Within LAK on r²SCAN geometries, a Ga atom (neighbours O at 1.85, 1.92, 1.99 and 2.00 Å; H at 1.65 Å; nearest metal In at 3.08 Å; 1.65 Å from the defect) at interstitial H (charge -1; as H on metal; nearest metals Ga at 1.6 Å, In at 2.0 Å, Ga at 2.9 Å, Ga at 3.1 Å and Ga at 3.1 Å) in amorphous InGaZnO4 of low density (5.24 g/cm³) (remark: such values missed their lab check; a learned potential made the glass; usually not the lowest form at this charge) is found to have a nuclear quadrupole coupling constant C_Q of ⁷¹Ga of -7.2 MHz and an asymmetry parameter η of the electric field gradient tensor of 0.85.